Simulation summary

[DD-PBE0 on HSE06 geometries] monoclinic ZrO2 (P21/c), Sc on Zr's site next to a vacancy of O, charge +2, spin 1/2, on the O site with 3 Zr at a mean 2.09 Å, about C1 symmetry, nucleus: Zr with 6 O at 2.03 to 2.26 Å, 3.61 Å from the atom with the most spin (remark: the isotropic part is numerically unsure by about 3 MHz; the isotropic part lacks core polarization): isotropic ⁹¹Zr HFCC = 1.68 MHz
[HSE06 hybrid DFT] ordered Hf0.5Zr0.5O2 (Pc, #7), Al-Ti pair (AlZr–TiHf), polar orthorhombic phase, Hf and Zr in alternate (001) planes, charge 0, spin 1/2, about C1 symmetry, nucleus: Zr with 7 O at 2.03 to 2.30 Å, 3.69 Å from the atom with the most spin (remark: a lower, rearranged state exists; the isotropic part is numerically unsure by about 3 MHz; the isotropic part lacks core polarization): isotropic ⁹¹Zr HFCC = 2.00 MHz